Simulation summary

PBEsol on HSE06 geometries predicts that the model's only Si atom bonded to five O in the amorphous SiO2 in a stack of amorphous SiO2/rutile SnO2(101) interface (remark: atoms' shifts narrowly missed their lab check; one small model of the interface; the frozen core made Si's shifts 12% too large in test molecules) has an initial-state XPS shift of the Si 2p line relative to its mean position within the amorphous SiO2 of 0.58 eV.